Simulation summary

| compound | case | theory | remark | result |
|---|---|---|---|---|
| a-GaZnO (Ga:Zn = 5:1) | O atom (of a hydroxyl; neighbours Ga at 1.87 Å (which has 4 O), Zn at 2.01 Å (4 O), Zn at 2.19 Å (5 O); H at 1.027 Å; 1.03 Å from the defect) at interstitial H (charge -1; as a hydroxyl; nearest metals Ga at 2.4 Å, Zn at 2.5 Å, Zn at 2.5 Å, Ga at 2.6 Å and Ga at 2.7 Å) | HSE06 on r²SCAN geometries | such values missed their lab check; a learned potential made the glass; metals trap two of the electrons; includes a lasting rearrangement of the glass | ¹⁷O quadrupolar coupling constant C_Q -3.35 MHz; quadrupolar asymmetry 0.49 |
| a-InZnO (In:Zn = 5:1) | O atom (bonded to 3 In and 1 Zn; 2.60 Å from the defect) at interstitial H (charge -1; as H on metal; nearest metals In at 1.7 Å, In at 1.8 Å, In at 2.7 Å, Zn at 3.4 Å and Zn at 3.6 Å) | HSE06 on r²SCAN geometries | such values missed their lab check; a learned potential made the glass; usually not the lowest form at this charge; the sign means little, as η is near 1 | ¹⁷O quadrupolar coupling constant C_Q 1.94 MHz |
| amorphous In-Ga oxide (In:Ga = 1:5) | O atom (bonded to 1 In and 2 Ga; 3.93 Å from the defect) at an O vacancy holding two H (charge 0; as two H on metals; the missing O was bonded to 1 In and 2 Ga; nearest metals Ga at 1.6 Å, Ga at 2.1 Å, In at 2.4 Å, Ga at 3.2 Å and Ga at 3.6 Å) | DFT (r2SCAN) | such values missed their lab check; a learned potential made the glass | ¹⁷O quadrupolar coupling constant C_Q 5.19 MHz; quadrupolar asymmetry 0.35 |
| non-crystalline In–Ga–Zn oxide with [In]:[Ga]:[Zn] = 3:2:1 | O atom (bonded to 2 In and 1 Ga at 1.88 to 2.28 Å), quenched, defect-free, sample ID 5 | r²SCAN with semicore states | such values missed their lab check; a learned potential made the glass | ¹⁷O quadrupolar coupling constant C_Q 5.34 MHz |
| amorphous In-Zn oxide (In:Zn = 1:2) | O atom (bonded to 2 In and 1 Zn; to 3 In and 1 Zn without the defect; 2.79 Å from the defect) at an O vacancy (charge +2; the missing O was bonded to 2 In and 2 Zn; nearest metals Zn at 1.7 Å, In at 2.2 Å, In at 2.3 Å, Zn at 2.9 Å and Zn at 3.2 Å) | HSE06 on r²SCAN geometries | such values missed their lab check; a learned potential made the glass | ¹⁷O quadrupolar coupling constant C_Q 2.79 MHz |
| non-crystalline In–Ga–Zn oxide with [In]:[Ga]:[Zn] = 2:3:1 | O atom (bonded to 1 In and 2 Ga at 1.83 to 2.58 Å), quenched, defect-free, sample ID 8 | r²SCAN with semicore states | such values missed their lab check; a learned potential made the glass | ¹⁷O quadrupolar coupling constant C_Q 4.77 MHz |
| non-crystalline In–Ga–Zn oxide with [In]:[Ga]:[Zn] = 1:2:1 | O atom (bonded to 3 Ga; to 3 Ga and 1 Zn without the defect; 3.62 Å from the defect) at an O vacancy holding one H (charge -1; as H on metal; the missing O was bonded to 2 Ga and 1 Zn; nearest metals Ga at 1.4 Å, Ga at 2.1 Å, Zn at 2.6 Å, Ga at 2.9 Å and Ga at 3.1 Å) | LAK on r²SCAN geometries | such values missed their lab check; a learned potential made the glass; it may ionize in a larger cell; metals trap two of the electrons, and in HSE06 such forms are almost never as stable as charge +1 | ¹⁷O quadrupolar coupling constant C_Q 3.68 MHz |
| amorphous In-Zn oxide (In:Zn = 1:5) | O atom (bonded to 1 In and 3 Zn; 3.43 Å from the defect) at interstitial H (charge +1; as a hydroxyl; nearest metals Zn at 2.4 Å, Zn at 2.5 Å, Zn at 2.5 Å, Zn at 2.6 Å and Zn at 2.6 Å) | DFT (r2SCAN) | such values missed their lab check; a learned potential made the glass; includes a lasting rearrangement of the glass | ¹⁷O quadrupolar coupling constant C_Q 2.08 MHz; quadrupolar asymmetry 0.89 |
| amorphous In-Ga oxide (In:Ga = 1:2) | O atom (bonded to 2 In and 2 Ga; 3.02 Å from the defect) at an O vacancy (charge +2; the missing O was bonded to 1 In and 2 Ga; nearest metals Ga at 1.8 Å, In at 2.1 Å, Ga at 2.6 Å, Ga at 3.2 Å and In at 3.3 Å) | DFT (r2SCAN) | such values missed their lab check; a learned potential made the glass; includes a lasting rearrangement of the glass; the sign means little, as η is near 1 | ¹⁷O quadrupolar coupling constant C_Q -1.57 MHz; quadrupolar asymmetry 0.99 |
| a-InGaO (In:Ga = 1:1) | O atom (bonded to 1 In and 2 Ga; 3.61 Å from the defect) at interstitial H (charge -1; as a hydroxyl; nearest metals Ga at 2.3 Å, Ga at 2.6 Å, In at 2.6 Å, Ga at 2.6 Å and In at 2.7 Å) | DFT (r2SCAN) | such values missed their lab check; a learned potential made the glass; metals trap two of the electrons, and in HSE06 such forms are almost never as stable as charge +1; includes a lasting rearrangement of the glass | ¹⁷O quadrupolar coupling constant C_Q 4.25 MHz; quadrupolar asymmetry 0.41 |
| a-GaZnO (Ga:Zn = 1:1) | O atom (bonded to 1 Ga and 3 Zn; 3.30 Å from the defect) at interstitial H (charge -1; as a hydroxyl; nearest metals Zn at 2.4 Å, Ga at 2.5 Å, Ga at 2.6 Å, Zn at 2.6 Å and Ga at 2.9 Å) | DFT (r2SCAN) | such values missed their lab check; a learned potential made the glass; metals trap two of the electrons | ¹⁷O quadrupolar coupling constant C_Q -1.61 MHz; quadrupolar asymmetry 0.85 |
| amorphous In-Ga-Zn oxide (In:Ga:Zn = 1:3:6) | O atom (bonded to 2 Ga and 1 Zn; 3.74 Å from the defect) at interstitial H (charge +1; as a hydroxyl; nearest metals Ga at 2.5 Å, Zn at 2.6 Å, In at 3.0 Å, Zn at 3.0 Å and Zn at 3.1 Å) | HSE06 on r²SCAN geometries | such values missed their lab check; a learned potential made the glass | ¹⁷O quadrupolar coupling constant C_Q 5.52 MHz |
| a-GaZnO (Ga:Zn = 2:1) | O atom (bonded to 3 Ga at 1.84 to 1.94 Å), quenched, defect-free, sample ID 4 | LAK on r²SCAN geometries | such values missed their lab check; a learned potential made the glass | ¹⁷O quadrupolar coupling constant C_Q 3.94 MHz |
| amorphous In-Zn oxide (In:Zn = 2:1) | O atom (bonded to 1 In and 2 Zn; 1.79 Å from the defect) at interstitial H (charge -1; as a hydroxyl; nearest metals Zn at 2.5 Å, In at 2.6 Å, In at 2.6 Å, Zn at 2.7 Å and In at 2.9 Å) | HSE06 on r²SCAN geometries | such values missed their lab check; a learned potential made the glass; it may ionize in a larger cell; metals trap two of the electrons, and in HSE06 such forms are almost never as stable as charge +1; includes a lasting rearrangement of the glass | ¹⁷O quadrupolar coupling constant C_Q 4.99 MHz |
| non-crystalline In–Ga–Zn oxide with [In]:[Ga]:[Zn] = 3:1:1 | O atom (bonded to 1 In and 3 Ga at 1.93 to 2.41 Å), quenched, defect-free, sample ID 7 | LAK on r²SCAN geometries | such values missed their lab check; a learned potential made the glass; the sign means little, as η is near 1 | ¹⁷O quadrupolar coupling constant C_Q -1.98 MHz |
| amorphous InGaZnO4 (cooled at 3 K/ps) | O atom (bonded to 4 In; 2.98 Å from the defect) at an O vacancy holding one H (charge -1; as H on metal; the missing O was bonded to 2 In and 1 Zn; nearest metals In at 1.8 Å, In at 1.9 Å, Zn at 2.2 Å, Ga at 3.3 Å and Zn at 3.5 Å) | LAK on r²SCAN geometries | such values missed their lab check; a learned potential made the glass; it may ionize in a larger cell; metals trap two of the electrons, and in HSE06 such forms are almost never as stable as charge +1 | ¹⁷O quadrupolar coupling constant C_Q 2.82 MHz |
| a-InGaO (In:Ga = 2:1) | O atom (bonded to 3 In and 1 Ga at 1.92 to 2.39 Å), quenched, defect-free, sample ID 5 | r²SCAN with semicore states | such values missed their lab check; a learned potential made the glass | ¹⁷O quadrupolar coupling constant C_Q 2.57 MHz |
| amorphous In-Ga-Zn oxide (In:Ga:Zn = 4:1:1) | O atom (bonded to 2 In and 2 Zn; 2.87 Å from the defect) at an O vacancy with one H 2.6 Å away (charge -1; as H on metal; the missing O was bonded to 3 In and 1 Zn; the metals nearest to the vacant site are Ga at 1.7 Å, In at 1.7 Å, In at 2.5 Å, In at 2.9 Å and Zn at 3.2 Å) | HSE06 on r²SCAN geometries | such values missed their lab check; a learned potential made the glass; metals trap two of the electrons, and in HSE06 such forms are almost never as stable as charge +1 | ¹⁷O quadrupolar coupling constant C_Q 2.53 MHz |
| a-InZnO (In:Zn = 1:1) | O atom (bonded to 2 In and 2 Zn; 3.16 Å from the defect) at an O vacancy (charge +2; the missing O was bonded to 2 In and 2 Zn; nearest metals In at 2.2 Å, Zn at 2.3 Å, Zn at 2.5 Å, In at 2.7 Å and Zn at 2.9 Å) | DFT (r2SCAN) | such values missed their lab check; a learned potential made the glass; includes a lasting rearrangement of the glass | ¹⁷O quadrupolar coupling constant C_Q -2.25 MHz; quadrupolar asymmetry 0.51 |
| a-GaZnO (Ga:Zn = 1:5) | O atom (bonded to 4 Zn; 3.49 Å from the defect) at an O vacancy (charge +2; the missing O was bonded to 4 Zn; nearest metals Zn at 2.1 Å, Zn at 2.6 Å, Zn at 2.7 Å, Zn at 2.8 Å and Zn at 3.4 Å) | DFT (r2SCAN) | such values missed their lab check; a learned potential made the glass; the sign means little, as η is near 1 | ¹⁷O quadrupolar coupling constant C_Q 1.25 MHz; quadrupolar asymmetry 0.99 |
| amorphous In-Ga-Zn oxide (In:Ga:Zn = 1:3:2) | O atom (bonded to 2 Ga and 1 Zn at 1.87 to 1.96 Å), defect-free, quenched sample 6 | r²SCAN with semicore states | such values missed their lab check; a learned potential made the glass | ¹⁷O quadrupolar coupling constant C_Q 4.47 MHz |
| non-crystalline Ga₂O₃ | O atom (bonded to 3 Ga; 3.10 Å from the defect) at an O vacancy holding one H (charge -1; as H on metal; the missing O was bonded to 3 Ga; nearest metals Ga at 1.7 Å, Ga at 1.7 Å, Ga at 2.0 Å, Ga at 3.3 Å and Ga at 3.3 Å) | DFT (r2SCAN) | such values missed their lab check; a learned potential made the glass; metals trap two of the electrons | ¹⁷O quadrupolar coupling constant C_Q 5.00 MHz; quadrupolar asymmetry 0.52 |
| amorphous In2O3 | O atom (bonded to 3 In; to 4 In without the defect; 3.78 Å from the defect) at interstitial H (charge -1; as H on metal; nearest metals In at 1.9 Å, In at 2.1 Å, In at 2.9 Å, In at 3.3 Å and In at 3.4 Å) | DFT (r2SCAN) | such values missed their lab check; a learned potential made the glass; usually not the lowest form at this charge | ¹⁷O quadrupolar coupling constant C_Q -3.46 MHz; quadrupolar asymmetry 0.78 |
| amorphous In-Ga-Zn oxide (In:Ga:Zn = 1:4:1) | O atom (bonded to 1 In and 2 Ga at 1.83 to 2.29 Å), defect-free, quenched sample 4 | r²SCAN with semicore states | such values missed their lab check; a learned potential made the glass; the sign means little, as η is near 1 | ¹⁷O quadrupolar coupling constant C_Q 5.49 MHz |